Computed values

Calculations on KSrMnCl6 [C2/c] with r²SCAN+U+rVV10 yield a per-atom electron population of the occupied K(3p) states of 6.0, a centroid of the occupied K 3p PDOS (E_VBM = 0) of -11.68 eV, a per-atom electron population of the occupied Mn(3d) states of 5.0, a centroid of the occupied Mn 3d PDOS (E_VBM = 0) of -3.78 eV, a per-atom electron population of the occupied Cl(3p) states of 5.6 and a centroid of the occupied Cl 3p PDOS (E_VBM = 0) of -1.86 eV.

With r²SCAN, we obtain for TiRhCu [C2/c] a per-atom electron population of the occupied Ti(3d) states of 2.8, a barycentre of the filled part of the Ti 3d band referenced to the Fermi energy of -2.36 eV, a per-atom electron population of the occupied Rh(4d) states of 8.3, a barycentre of the filled part of the Rh 4d band referenced to the Fermi energy of -2.99 eV, a per-atom electron population of the occupied Cu(3d) states of 9.7 and a barycentre of the filled part of the Cu 3d band referenced to the Fermi energy of -3.16 eV.

With r²SCAN+rVV10, we obtain for LaTe2O5Br [I4/mmm] a per-atom electron population of the occupied Te(5p) states of 1.9, a centroid of the occupied Te 5p PDOS (E_VBM = 0) of -4.76 eV, a per-atom electron population of the occupied Br(4p) states of 5.6, a centroid of the occupied Br 4p PDOS (E_VBM = 0) of -1.02 eV, a per-atom electron population of the occupied O(2p) states of 4.9 and a centroid of the occupied O 2p PDOS (E_VBM = 0) of -3.17 eV.

Calculations on Sc6Ru5Ga [Immm] with r²SCAN yield a per-atom electron population of the occupied Sc(3d) states of 1.8, a barycentre of the filled part of the Sc 3d band referenced to the Fermi energy of -1.88 eV, a per-atom electron population of the occupied Ru(4d) states of 7.5, a barycentre of the filled part of the Ru 4d band referenced to the Fermi energy of -1.81 eV, a per-atom electron population of the occupied Ga(4s) states of 1.2 and a barycentre of the filled part of the Ga 4s band referenced to the Fermi energy of -6.75 eV.

With r²SCAN, we obtain for TiTcCoGe [F-43m] a per-atom electron population of the occupied Ti(3d) states of 2.9, a centroid of the occupied Ti 3d PDOS (E_VBM = 0) of -2.71 eV, a per-atom electron population of the occupied Tc(4d) states of 6.5, a centroid of the occupied Tc 4d PDOS (E_VBM = 0) of -2.61 eV, a per-atom electron population of the occupied Co(3d) states of 8.0 and a centroid of the occupied Co 3d PDOS (E_VBM = 0) of -2.31 eV.

Calculations on YPd4ZnAl2 [R-3m] with r²SCAN yield a per-atom electron population of the occupied Y(4d) states of 1.8, a barycentre of the filled part of the Y 4d band referenced to the Fermi energy of -2.14 eV, a per-atom electron population of the occupied Pd(4d) states of 9.4, a barycentre of the filled part of the Pd 4d band referenced to the Fermi energy of -3.55 eV, a per-atom electron population of the occupied Zn(3d) states of 10 and a barycentre of the filled part of the Zn 3d band referenced to the Fermi energy of -7.62 eV.

With r²SCAN+rVV10, we obtain for C26H30N4O9 [C2] a per-atom electron population of the occupied C(2p) states of 2.8, a centroid of the occupied C 2p PDOS (E_VBM = 0) of -4.62 eV, a per-atom electron population of the occupied H(1s) states of 0.7, a centroid of the occupied H 1s PDOS (E_VBM = 0) of -5.07 eV, a per-atom electron population of the occupied O(2p) states of 4.5 and a centroid of the occupied O 2p PDOS (E_VBM = 0) of -3.01 eV.

Calculations on C6H7NO6S2 [P-1] with r²SCAN+rVV10 yield a per-atom electron population of the occupied N(2p) states of 3.4, a centroid of the occupied N 2p PDOS (E_VBM = 0) of -4.41 eV, a per-atom electron population of the occupied S(3p) states of 1.7 and a centroid of the occupied S 3p PDOS (E_VBM = 0) of -7.01 eV.